DFT results

According to PBEsol, Pd on Ir's site in fcc Ir [Fm-3m] (remark: this method missed its lab check) has a diagonal component of the isotropic elastic dipole tensor, P_11 = P_22 = P_33 (positive for lattice expansion) of 0.9 eV. According to r2SCAN with half a core hole, an O atom (neighbours Ga at 1.83 Å (which has 4 O), Ga at 1.92 Å (5 O), Ga at 1.99 Å (3 O); 3.23 Å from the defect) at an O vacancy (charge 0; the missing O was bonded to 3 Ga; nearest metals Ga at 1.6 Å, Ga at 1.6 Å, Ga at 3.0 Å, Ga at 3.1 Å and Ga at 3.8 Å) in amorphous Ga2O3 (1 eV broadening, energy scale calibrated to ZnO's measured peak) (remark: such values missed their lab check; a learned potential made the glass) has a X-ray absorption onset E_onset at the O K edge (0.25 Mb criterion) of 532.73 eV, a center of mass of the O K-edge XAS spectrum between 528 and 548 eV of 538.81 eV, an O K-edge XANES peak energy (peak 1 of 2) of 536.2 eV and a hν at the 2nd of 2 O K-edge absorption maxima of 542.3 eV. At the DD-RSH-CAM level, Ba on C's site in 4H-SiC [P63mc] (on the 2b site with 4 Si neighbours at a mean 1.88 Å) shows a charge-state transition level (2+/3+) referenced to the VBM of 1.19 eV, a charge-state transition level (2+/3+) under the CBM of 2.15 eV, a charge-state transition level (-/0) referenced to the VBM of 2.48 eV, a charge-state transition level (-/0) under the CBM of 0.86 eV, a charge-state transition level (2-/-) referenced to the VBM of 2.75 eV and a charge-state transition level (2-/-) under the CBM of 0.59 eV. At the HSE06 level, a Be dopant on a Hf site (Be_{Hf}) in baddeleyite-type HfO2 (most stable geometry for each charge state) (remark: not checked against measurements) shows a formation energy change ΔE_form at the VBM for defect charge -2 and a -1.5% hydrostatic change in cell volume of 95 meV, a formation energy change ΔE_form at the VBM for defect charge -2 and a +1.5% hydrostatic change in cell volume of -63 meV, a ΔE_form (-2% biaxial strain, (001) plane, q = -2, E_F at VBM) of 156 meV, a ΔE_form (+2% biaxial strain, (001) plane, q = -2, E_F at VBM) of -172 meV, a ΔE^f (q = -2, E_F = E_v, σ ∥ [100], ε = -1%) of 113 meV and a ΔE^f (q = -2, E_F = E_v, σ ∥ [100], ε = +1%) of -113 meV. According to LAK on r2SCAN geometries, a Zn atom (bonded to 4 O; 2.78 Å from the defect) at an O vacancy (charge 0; the missing O was bonded to 1 In, 1 Ga and 2 Zn; nearest metals Ga at 1.7 Å, In at 1.8 Å, Zn at 1.9 Å, Zn at 2.8 Å and Zn at 2.9 Å) in amorphous In-Ga-Zn-O (In:Ga:Zn = 5:1:6) (remark: such values missed their lab check; a learned potential made the glass) has an electric quadrupole interaction constant C_Q(⁶⁷Zn) of 26.2 MHz. At the r2SCAN+rVV10 level, the removal of one surface atom as GaCl3(g) on GaAs(110) + 13.3 Cl/nm² (adsorbed on the bare surface) (A = 1.35 nm² per surface cell) (remark: not checked against measurements; a rebuilt layer, which a real surface needn't reach; an upper bound) shows a minimum removal energy over the sites sampled, any ligands coming from the surface of 1.10 eV. At the PBEsol on r2SCAN+rVV10 geometries level, a vacuum-separated Hf0.5Zr0.5O2 (100) slab containing 6 cation planes and constructed from the non-centrosymmetric orthorhombic structure (space group Pca2_1) (P ∥ c, alternating Hf/Zr planes, unpassivated) (remark: not checked against measurements) shows a surface formation energy (mean of both faces) of 1.54 J m⁻², a ΔE_tot w.r.t. the bulk P21/c phase of 464.7 meV per cation, a ΔE_bulk of the parent phase relative to the m-phase (P21/c) of 55.2 meV per cation and a vacuum level offset ΔE_vac (positive polar face minus negative polar face) of -0.18 eV. According to PBE0-D4//rev-vdW-DF2, solid Ni(S2CNEt2)2 (molecular crystal, SG P21/c, 2 f.u./primitive cell) (remark: the same calculation in rev-vdW-DF2 missed its lab check on differences between like compounds; melting and decomposition are ignored; this method overstates metal-organics' vapor pressures, on average over tenfold) has a log10 VP (Pa, 25 °C) of -8.6, a log10 VP (Pa, 225 °C) of 2.0, a log10 VP (Pa, 275 °C) of 3.4, a log10 VP (Pa, 325 °C) of 4.6 and a temperature at which the vapour pressure of the solid reaches 1 Torr of 502 K. According to PBEsol on r2SCAN geometries, the recoil ejection of H from the surface of amorphous SiO2 with 2.1 OSiMe3 and 2.1 OH per nm² (1.45 nm² slab at 0 K, outermost H launched along the outward normal, 1 bond to substrate C) (remark: not checked against measurements; a learned potential made the glass) has a neutral H removal energy at frozen geometry of 5.07 eV. At the binary-encounter-Bethe (BEB) theory on Hartree-Fock orbitals with an ωB97M-V threshold level, gaseous AsCl2(NCO) (name: dichloro(isocyanato)arsine) (remark: not checked against measurements) shows a total ionization cross section at an incident electron energy of 12 eV of 0.122 Å², a total ionization cross section at an incident electron energy of 15 eV of 1.19 Å², a total ionization cross section at an incident electron energy of 20 eV of 3.91 Å², a total ionization cross section at an incident electron energy of 30 eV of 8.10 Å², a total ionization cross section at an incident electron energy of 50 eV of 11.8 Å² and a total ionization cross section at an incident electron energy of 70 eV of 12.7 Å². According to optB88-vdW//r2SCAN+rVV10, WCl5 adsorbed on a full inhibitor layer of (dimethylamino)trimethylsilane (bound by SiMe3(NMe2) → SiC5H14N* + ½ H2; 2.0 per nm²) on bare W(110) (1.48 nm² cell) (remark: not checked against measurements; the inhibitors move aside, over an unknown barrier) has a molecular adsorption energy (negative if bound) of -4.72 eV. According to optB86b-vdW on r2SCAN geometries, vacancy-mediated Ru diffusion in CuAl2 [No. 140] (Al-site substitutional–vacancy pair, vacancy also on the Al site) (remark: not checked against measurements; a lower resting form in this method isn't counted) has a solute–vacancy binding energy (positive = attractive) of 0.19 eV.